Calculated properties

| compound | symmetry | case | functional | remark | result |
|---|---|---|---|---|---|
| ScAlN2 | P2/m | neutral Sc vacancy (site 2 of 3), 32-atom cell | HSE06 | doubtful: the moment doesn't fit the electron count, so bands are partly filled on this k-mesh | theoretical maximum gap around the Fermi energy 1.300 eV; theoretical highest occupied to lowest unoccupied eigenvalue gap 0.000 eV; net μ_spin per cell 2.75 Bohr magnetons; maximum local spin moment 0.634 Bohr magnetons |
| WMo₃Se₅Te₃ | Pm, #6 | point defect Seᵢ×, 24-atom cell | r2SCAN+rVV10 | doubtful: the cell, or its vacuum, may be too small for this result | theoretical maximum gap around the Fermi energy 0.390 eV; theoretical highest occupied to lowest unoccupied eigenvalue gap 0.390 eV |
| Hf₂TiCu₄Si₄ | C2/m, #12 | point defect Va_Si× (next to 6 Cu, 2 Hf and 1 Ti), 33-atom cell, from the pure elements | PBEsol | - | defect formation energy 2.16 eV |
| Ga₄TeSe₂S | Pm, #6 | - | rev-vdW-DF2 | - | ΔEf -0.53 eV/atom |
| Ir₄ZnSn₇ | Amm2, #38 | middle pair | HSE06 | - | DOS within ~0.4 eV of EF 0.434 states/eV per atom |
| Cd₃Hg₂Se₅ | R3m, #160 | point defect Cu_Cd (site 3 of 3), 16.7% Cu | HSE06 | - | theoretical highest occupied to lowest unoccupied eigenvalue gap 0.000 eV |
| CsKSeF6 | P312 | neutral Li interstitial, 27-atom cell | r2SCAN | - | net μ_spin per cell 1 Bohr magnetons; maximum local spin moment 0.185 Bohr magnetons |
| WMo3 | Fm-3m | (110) surface, 8.9 Å film | r2SCAN | - | work function 4.67 eV |
| TiW₃(0001) slab | R3̄m, #166 | 3.7 Å film | WC | - | work function 3.15 eV |
| Cs₂NbOCl₅ | I4mm, #107 | - | M05 | - | theoretical maximum gap around the Fermi energy 4.374 eV; theoretical highest occupied to lowest unoccupied eigenvalue gap 4.374 eV |
| RuAl2 | I4/mmm | Nb substituting for Al, 1 in 18 | PBEsol | doubtful | energy of substitution 1.69 eV |
| SnPt2S2Se4 | C2/m | sheet, 1 layer | HSE06+D3 | - | theoretical minimum direct energy gap 2.543 eV |
| PbCdBr₂I₂ | C2/m, #12 | free-standing 2D crystal, 2 layers | r2SCAN+D3(BJ) | - | cleaving energy 0.18 J m-2 |
| GeS₂ | P4₂/nmc, #137 | point defect Bi_S, 1 in 16 | MACE-MPA-0+D3(BJ) (machine-learned potential) | - | energy of substitution 0.87 eV |
| MnPt3O8 | - | sheet | r2SCAN | - | maximum local spin moment 2.779 Bohr magnetons |
| ScAgF₄ | P2₁/c, #14 | - | r2SCAN | - | electron effective mass m* 0.64 m0 |